Computed values

Within isotropic Eliashberg theory in r2SCAN, YCu2Ge2 in I4/mmm is found to have a superconducting critical temperature Tc from the isotropic Eliashberg equations of 0.0 K.
Within DFT-HSE06, CdGeO3 in C2/c is found to have a computed direct band gap of 3.44 eV.
The (01-12) face of intermetallic Zr3VFe8 in R3m was studied in DFT-r2SCAN, where its surface energy per unit area equals 2.39 J/m².
Within r2SCAN+U, magnesium iron tin oxide (Mg30FeSnO32) in P4/mmm is found to have an average volume per atom of 9.6 Å³/atom.